DFT results

Within HSE06, W on Hf's site next to interstitial O in HfZrO4 (Pc) (polar orthorhombic phase, Hf and Zr in alternate (001) planes, charge +1, spin 1/2, about C1 symmetry, nucleus: O with 2 Zr at 2.02 to 2.16 Å and 1 Hf at 2.09 Å, 2.48 Å from the atom with the most spin) (remark: this charge is never the stable one) is found to have a p-orbital spin population in the atom's PAW sphere of 0.020 electrons.

C on Al's site next to Y on Al's site in α-Al2O3 (R-3c) (charge +2, spin 1/2, about C1 symmetry, nucleus: O with 4 Al at 1.88 to 2.05 Å, 2.34 Å from the atom with the most spin) was studied in HSE06, where its p-orbital spin population in the atom's PAW sphere equals 0.198 electrons.